Computed values

Ti7C6 (R-3), dilute Cu impurity by PBEsol => enthalpy of solution of Cu 2.86 eV, ΔH_sol(Cu) at saturation 2.86 eV, Cu solute misfit volume ΔV 8.9 Å^3, change in heat of solution ΔH_sol on going from the elemental reference to saturation 0.00 eV
Ti2TaNbC4 (P2/c), dilute Cu solute by r²SCAN => enthalpy of solution of Cu 3.02 eV, ΔH_sol(Cu) at saturation 3.02 eV, Cu solute misfit volume ΔV 8.7 Å^3, change in heat of solution ΔH_sol on going from the elemental reference to saturation 0.00 eV
TcCoB (Pnma), dilute Cu impurity by r²SCAN => enthalpy of solution of Cu 0.84 eV, ΔH_sol(Cu) at saturation 0.84 eV, Cu solute misfit volume ΔV 1.4 Å^3, change in heat of solution ΔH_sol on going from the elemental reference to saturation 0.00 eV
TiFeB6 (Pmn21), dilute Cu solute by r²SCAN => enthalpy of solution of Cu 1.30 eV, ΔH_sol(Cu) at saturation 1.30 eV, Cu solute misfit volume ΔV 0.1 Å^3, change in heat of solution ΔH_sol on going from the elemental reference to saturation 0.00 eV